With CCSD(T)//ωB97X-D3(BJ), we obtain for the gas-phase dissociative ionization e⁻ + ZrCl(OMe) → ZrCl + OCH3⁺ (rearranged) + 2 e⁻ (remark: not checked against measurements; a ground state's spin is unsure) a thermodynamic threshold (T = 0 K) of 12.59 eV. With PBE0-D3(BJ)//ωB97X-D3(BJ), we obtain for the gas-phase dissociative electron attachment e⁻ + GeH2(OH) → GeH2 + OH⁻ (remark: not checked against measurements) a thermodynamic threshold (T = 0 K) of 1.59 eV. With ωB97M-V//ωB97X-D3(BJ), we obtain for the dissociation of an isolated MoO$_{2}$ClBr molecule into MoOClBr and O⁻ upon capture of a free electron (remark: not checked against measurements; unsure, as CCSD(T) disagrees) a thermodynamic threshold (T = 0 K) of 4.26 eV. Calculations on the gas-phase dissociative ionization e⁻ + tBuNHNH2 → NHtBu + NH2⁺ + 2 e⁻ (parent molecule: tert-butylhydrazine) with B2GP-PLYP-D3(BJ)//ωB97X-D3(BJ) (remark: this method's mean absolute error is over its lab check's limit) yield a thermodynamic threshold (T = 0 K) of 13.69 eV. With ωB97M-V//ωB97X-D3(BJ), we obtain for the gas-phase dissociative ionization e⁻ + Mo(NtBu)(OH)2 → Mo(OH)2⁺ + NtBu + 2 e⁻ (remark: not checked against measurements; a ground state's spin is unsure) a thermodynamic threshold (T = 0 K) of 11.80 eV. Calculations on the gas-phase dissociative ionization e⁻ + AlMe(OSiMe3) → AlMe⁺ + OSiMe3 + 2 e⁻ with r2SCAN-D4//ωB97X-D3(BJ) (remark: not checked against measurements) yield a thermodynamic threshold (T = 0 K) of 11.91 eV. Calculations on the polar dissociation of an isolated MoHCl molecule to MoH⁺ and Cl⁻ by electron impact with ωB97M-V//ωB97X-D3(BJ) (remark: not checked against measurements) yield a thermodynamic threshold (T = 0 K) of 7.86 eV. With PBE0-D3(BJ)//ωB97X-D3(BJ), we obtain for the gas-phase dissociative ionization e⁻ + IrCp(SMe2) → Ir(SMe2)⁺ + Cp + 2 e⁻ (remark: not checked against measurements; a ground state's spin is unsure) a thermodynamic threshold (T = 0 K) of 10.24 eV. With PBE0-D3(BJ)//ωB97X-D3(BJ), we obtain for the gas-phase dissociative electron attachment e⁻ + SiMe2Br2 → SiMe2Br + Br⁻ (remark: not checked against measurements) a thermodynamic threshold (T = 0 K) of 0.81 eV. With r2SCAN-D4//ωB97X-D3(BJ), we obtain for the gas-phase dissociative electron attachment e⁻ + iPr → CH3CH + CH3⁻ (parent molecule: isopropyl radical) (remark: not checked against measurements; a ground state's spin is unsure) a thermodynamic threshold (T = 0 K) of 4.06 eV. Calculations on the gas-phase dissociative electron attachment e⁻ + BH2(SiMe3) → BH2 + SiMe3⁻ with ωB97M-V//ωB97X-D3(BJ) (remark: not checked against measurements) yield a thermodynamic threshold (T = 0 K) of 2.87 eV. With PBE0-D3(BJ)//ωB97X-D3(BJ), we obtain for the gas-phase ion-pair formation e⁻ + SbBr2 → SbBr⁺ + Br⁻ + e⁻ (remark: not checked against measurements) a thermodynamic threshold (T = 0 K) of 7.72 eV. With r2SCAN-D4//ωB97X-D3(BJ), we obtain for the gas-phase dissociative electron attachment e⁻ + Ga(CH2tBu)Cl2 → Ga(CH2tBu)Cl⁻ + Cl (remark: not checked against measurements) a thermodynamic threshold (T = 0 K) of 2.54 eV. Calculations on the gas-phase dissociative ionization e⁻ + BH2(tBu) → BH(tBu) + H⁺ + 2 e⁻ with ωB97M-V//ωB97X-D3(BJ) (remark: not checked against measurements) yield a thermodynamic threshold (T = 0 K) of 17.96 eV. Calculations on the gas-phase ion-pair formation e⁻ + GaH(AsH3) → GaH⁻ + AsH3⁺ + e⁻ with PBE0-D3(BJ)//ωB97X-D3(BJ) (remark: not checked against measurements) yield a thermodynamic threshold (T = 0 K) of 9.74 eV. With r2SCAN-D4//ωB97X-D3(BJ), we obtain for the gas-phase dissociative ionization e⁻ + TiF4(OMe2) → TiF4 + Me2O⁺ + 2 e⁻ (remark: not checked against measurements) a thermodynamic threshold (T = 0 K) of 10.11 eV. With r2SCAN-D4//ωB97X-D3(BJ), we obtain for the gas-phase dissociative ionization e⁻ + nBu → nPr + CH2⁺ + 2 e⁻ (parent molecule: butyl radical) (remark: not checked against measurements) a thermodynamic threshold (T = 0 K) of 14.55 eV. Calculations on the gas-phase ion-pair formation e⁻ + SiH3(OSiMe3) → SiH2(OSiMe3)⁺ + H⁻ + e⁻ with PBE0-D3(BJ)//ωB97X-D3(BJ) (remark: not checked against measurements) yield a thermodynamic threshold (T = 0 K) of 9.89 eV. With PBE0-D3(BJ)//ωB97X-D3(BJ), we obtain for the dissociation of an isolated SbOF$_{3}$ molecule into SbF$_{3}$ and O⁻ upon capture of a free electron (remark: not checked against measurements) a thermodynamic threshold (T = 0 K) of 0.42 eV. With r2SCAN-D4//ωB97X-D3(BJ), we obtain for the gas-phase dissociative electron attachment e⁻ + AlMe2I → AlMe2⁻ + I (remark: not checked against measurements) a thermodynamic threshold (T = 0 K) of 2.98 eV. With r2SCAN-D4//ωB97X-D3(BJ), we obtain for the gas-phase dissociative electron attachment e⁻ + BCl(NMe2) → B(NMe2) + Cl⁻ (remark: not checked against measurements) a thermodynamic threshold (T = 0 K) of 0.57 eV. Calculations on the dissociation of an isolated GaFCl molecule into GaCl and F⁻ upon capture of a free electron with CCSD(T)//ωB97X-D3(BJ) (remark: not checked against measurements) yield a thermodynamic threshold (T = 0 K) of -0.27 eV. With ωB97M-V//ωB97X-D3(BJ), we obtain for the dissociation of an isolated MoO$_{2}$(NH$_{2}$) molecule into MoO(NH$_{2}$) and O⁻ upon capture of a free electron (remark: not checked against measurements) a thermodynamic threshold (T = 0 K) of 4.96 eV. With r2SCAN-D4//ωB97X-D3(BJ), we obtain for the gas-phase dissociative electron attachment e⁻ + MoOCl(OEt) → MoOCl + OEt⁻ (remark: not checked against measurements) a thermodynamic threshold (T = 0 K) of 2.52 eV. With B2GP-PLYP-D3(BJ)//ωB97X-D3(BJ), we obtain for the dissociation of an isolated AlHI$_{2}$ molecule into AlI$_{2}$ and H⁻ upon capture of a free electron (remark: not checked against measurements) a thermodynamic threshold (T = 0 K) of 2.76 eV. Calculations on the gas-phase dissociative ionization e⁻ + c-C5HF7 → C5HF6⁺ (SMILES F[C]1C(F)=CC(F)(F)C1(F)F) + F + 2 e⁻ (parent molecule: 1,3,3,4,4,5,5-heptafluorocyclopentene) with B2GP-PLYP-D3(BJ)//ωB97X-D3(BJ) (remark: this method's mean absolute error is over its lab check's limit) yield a thermodynamic threshold (T = 0 K) of 13.25 eV. Calculations on the gas-phase EI fragmentation pathway GeCl$_{2}$(OH)$_{2}$ + e⁻ → GeCl(OH)$_{2}$ + Cl⁺ + 2e⁻ with B2GP-PLYP-D3(BJ)//ωB97X-D3(BJ) (remark: not checked against measurements) yield a thermodynamic threshold (T = 0 K) of 16.84 eV. With B2GP-PLYP-D3(BJ)//ωB97X-D3(BJ), we obtain for the gas-phase EI fragmentation pathway Se(SiH$_{3}$)Cl + e⁻ → Se(SiH$_{3}$) + Cl⁺ + 2e⁻ (remark: not checked against measurements) a thermodynamic threshold (T = 0 K) of 15.36 eV. Calculations on the dissociative attachment of a free electron to GaCl(NH$_{2}$)$_{2}$ (gas phase, products Ga(NH$_{2}$)$_{2}$⁻ and Cl) with PBE0-D3(BJ)//ωB97X-D3(BJ) (remark: not checked against measurements) yield a thermodynamic threshold (T = 0 K) of 3.16 eV. Calculations on the polar dissociation of an isolated CF$_{3}$CHFCHF$_{2}$ molecule to CHF$_{2}$CFCF$_{3}$⁺ and H⁻ by electron impact (parent molecule: 1,1,1,2,3,3-hexafluoropropane) with r2SCAN-D4//ωB97X-D3(BJ) (remark: not checked against measurements) yield a thermodynamic threshold (T = 0 K) of 13.15 eV. Calculations on the gas-phase dissociative ionization e⁻ + SiCl3(OtBu) → SiCl3⁺ + OtBu + 2 e⁻ with PBE0-D3(BJ)//ωB97X-D3(BJ) (remark: not checked against measurements) yield a thermodynamic threshold (T = 0 K) of 12.77 eV. Calculations on the gas-phase dissociative electron attachment e⁻ + Si(vinyl)2 → Si(vinyl)⁻ + C2H3 with CCSD(T)//ωB97X-D3(BJ) (remark: not checked against measurements) yield a thermodynamic threshold (T = 0 K) of 2.52 eV.